Compound	Space group	Case	Theory	Remark	Result
pristine W(110)	-	reaction Hf(NEtMe)4 → Hf(NEtMe)3* + NEtMe* (Hf(NEtMe)4 = tetrakis(ethylmethylamido)hafnium) at a full inhibitor layer of acetic acid (bound by AcOH → C2H3O2* + ½ H2; 7.4 per nm²), less one molecule per cell,, simulation cell cross-section 1.48 nm²	rev-vdW-DF2//r2SCAN+rVV10	not checked against measurements; from a constrained structure, not a true saddle; the inhibitors move aside, over an unknown barrier	transition-state energy relative to the separated reactants 4.76 eV; activation barrier relative to the adsorbed state 5.25 eV; transition-state destabilization by the inhibitor (positive if raised), inhibited minus uninhibited surface at their respective best sites 7.47 eV
an extra La atom in phosphosilicate glass with one P to eight Si	-	charge 0, mean over cells' lowest sites	r2SCAN	not checked against measurements; the glass is a bond-switching model	solution energy referenced to bulk La -2.19 eV; solution energy relative to an isolated La atom -6.11 eV
gas-phase dissociative electron attachment e⁻ + BH2Ph → BHPh⁻ + H	-	-	ωB97M-V//ωB97X-D3(BJ)	not checked against measurements	thermochemical onset at 0 K 3.91 eV
gaseous SiClBr2I	-	name: dibromochloroiodosilane	ωB97X-D3(BJ)	-	ZPVE 0.155 eV; lowest harmonic frequency 86 cm^-1; maximum harmonic vibrational wavenumber 601 cm^-1
one Rh atom on a free-standing InSe monolayer missing one Se atom from its upper face	-	-	HSE06+rVV10 on r2SCAN+rVV10 geometries	not checked against measurements; a trap on the path costs more to leave; from below, a trap on the path costs more to leave; this method shows no barrier at that structure	ΔE‡ for upward passage through the sheet, relative to the landing site on the lower face -0.02 eV
SiH2Cl adsorbed on Si-terminated CoSi2(111) precovered with 4.0 (Cp) per nm²	-	cell cross-section 1.49 nm^2	optB88-vdW//rev-vdW-DF2	the same calculation in rev-vdW-DF2 missed its lab check on clean surfaces; the surface itself rearranges; the clean surface's cell may differ in width	adsorption energy penalty vs. the clean surface (positive = weaker binding) 0.33 eV
Ta lattice-matched in-plane to an Ti(0001) substrate	-	-	PBEsol	the same calculation in r2SCAN+rVV10 missed its lab check on wetting; the slab's magnetism may be an artefact	energy per atom to add ML 1, referenced to strain-free bulk metal (negative if wetting) 0.35 eV; differential formation energy per atom of monolayer 2 (reference: unstrained bulk metal) 0.08 eV; excess surface energy of the monolayer-covered substrate over the bare substrate, bulk-metal reference 0.77 J m⁻²; cohesive energy per atom of the first monolayer on the substrate, including film–substrate bonding, vs. free atoms (positive = bound) 8.58 eV; energy per atom for the first ML to go subsurface, under the outermost substrate layer -0.17 eV
aluminum	Fm3̄m	under [210] uniaxial tensile stress	RPBE	-	Cauchy stress at 1% tensile strain 0.70 GPa; Cauchy stress at 2.5% tensile strain 1.67 GPa; Cauchy stress at 5% tensile strain 3.08 GPa; Cauchy stress at 7.5% tensile strain 4.10 GPa; Cauchy stress at 10% tensile strain 4.67 GPa; Cauchy stress at 12.5% tensile strain 4.94 GPa